DFT results

Crystal; System; Theory; Remark; d_max(Ti-Br) within the adsorbate [Å]
TiBr4(ads) on C54-TiSi2(111) (Si-term., 17.6 H/nm² preadsorbed); A = 1.36 nm²; rev-vdW-DF2; "the surface itself rearranges; an adsorbed state may be short-lived; the layer has a lower arrangement that the search missed; the search may have missed a lower arrangement of the layer; may include a further rebuilding of the surface"; 2.36